- ordered Ta0.5Nb0.5W (space group C2/m): BLYP density of states within about 0.2 eV of the Fermi level 0.625 states/eV per atom, mean Fermi velocity 7.112 10⁵ m/s
- Co2Fe2ZrY (space group Imm2): DFT-LDA calculated band gap 0.00 eV
- GaScO3 (space group Pm-3m): DFT (PBE) bulk modulus 185 GPa
- Hg6S3SeTe2 (space group P3m1): WC calculated band gap 0.00 eV
- Hf2MoTi2N5 (space group Imm2): DFT (PBE) density 9.657 g/cm³, mean distance to the nearest neighbour 2.172 Å, lattice constant a 3.092 Å, lattice constant b 4.425 Å, lattice constant c 15.55 Å, mean distance from the Mo site to its 6 nearest neighbours 2.213 Å
- CoFeMg8O10 (space group Cm): PBE+U lattice constant a 5.759 Å, lattice constant b 3.310 Å, lattice constant c 25.77 Å, β of the conventional cell 90.40 °
- Ga2AsCl (space group Pmn21): HSE06@PBE calculated smallest direct gap 1.663 eV
- AlGaO3 (space group R3c), +1.2% biaxial strain in the (0001) plane: DFT (PBE) volume 9.7 Å³/atom
- L10 NiFe (space group P4/mmm), +1% biaxial strain in the (001) plane: EAM (force field) lowest optical phonon at the zone centre (negative if imaginary) 387.5 cm⁻¹
- cesium lead trichloride (space group R3m), +1% (0001) biaxial strain: DFT (PBEsol) (remark: without LO-TO splitting) highest zone-center phonon frequency 136 cm-1
- CaMgCl4, nanosheet: DFT (PBE) ionization energy 8.20 eV
- Cd2MnLi2Si3 (space group Pn-3m): DFT (PBE) formation energy 0.29 eV/atom